We ran r²SCAN on BAlN2 (space group Pca21) (+3% biaxial strain in the (001) plane, other dimensions held) and found that its ⟨dNN⟩ is 1.696 angstrom, its shortest B–neighbor distance in the first coordination shell is 1.613 angstrom and its largest B–ligand distance in the first coordination shell is 1.647 angstrom. We ran OFR2 on Sc4FeAl3 (space group P4/mmm) (+2.4% biaxial strain in the (001) plane, other dimensions held) (remark: doubtful) and found that its E_strain is 12.39 meV atom⁻¹. We ran MACE-MPA-0 (machine-learned potential) on PtPd₅As (space group P4/mmm) ((001)-plane biaxial strain: +1.5%, cell clamped out of plane) and found that its E_strain is 7.005 meV atom⁻¹ and its ⟨σ∥⟩ (tension positive) is 4.463 GPa. We ran AM05 on Sr₄Ag₃Sn (space group Pmm2) and found that its electronic DOS in a window of about ±0.2 eV centered on the Fermi energy is 0.672 states/eV per atom. We ran r2SCAN-L on Rb2TcF6 (space group P-3m1) (remark: doubtful: it includes the strain energy of another functional's geometry) and found that its E_f is -2.56 eV per atom. When Ag3PO4 (space group P-43n) (+1.6% uniaxial strain along [001]) is calculated with PBEsol, the 50th-percentile optical transition energy is 6.436 eV, the E_strain is 0.459 meV atom⁻¹ and the uniaxial stress (+ tensile, − compressive) is 0.780 GPa. When TiSTe (space group P3m1) (biaxial ε∥ = +1.2%, (0001) plane) is calculated with r2SCAN+D3(BJ), the out-of-plane strain ε⊥ for the (0001) orientation is -0.702 %. When AsCl5 (space group P21/c) (on the lattice of SbCl5) is calculated with GW (G₀W₀@PBE), the calculated band gap is 3.54 eV.